Simulation summary

Crystal & System & Theory & Remark & IR band intensity per simulation cell (sum over both field directions parallel to the surface) [km/mol] \\
\hline
hydroxylated (101) face of α-cristobalite SiO₂ with 4.9 OH nm⁻² present as single silanols & band of the antisymmetric deformation of CH3 bonded to Si (6 modes per cell) at the reacting site before the step O-SiMe3* + ZrCp(NMe2)3 → O-Zr(C5H5)(NMe2)2* + SiMe3(NMe2) (earlier: SiMe3(NMe2) binds at O-H and loses NMe2 as HNMe2), 1.6 nm² cell & PBEsol & not checked against measurements; rough, from few k-points & 6.0 \\